{"formula": "gallium(III) phosphide", "case": "film with its surfaces parallel to the (110) planes, around 12 angstroms thick, outermost phosphorus swapped out for arsenic", "xc": "PBE", "mean nearest-neighbour distance [Å]": 2.375, "thickness d from the bottommost to the topmost atom [Å]": 10.46, "nearest-neighbour separation between a substitutional atom and the host film [Å]": 2.420}
{"formula": "SrAl4", "case": "(100) film, about 9 Å thick", "xc": "MS2", "remark": "doubtful", "average DOS within approximately ±0.2 eV of the Fermi level [states/eV per atom]": 0.373}
{"formula": "2H-SiC", "sg": "P63mc", "case": "(11-20) surface, 6.2 Å film, hydrogen-capped", "xc": "PBEsol", "distance between the slab's top and bottom atomic planes, not counting H [Å]": 4.585, "closest contact distance among atoms other than hydrogen [Å]": 1.871}
{"formula": "InGaS2", "sg": "R3m", "case": "sheet, 2 layers", "xc": "LDA", "calculated band gap [eV]": 1.28}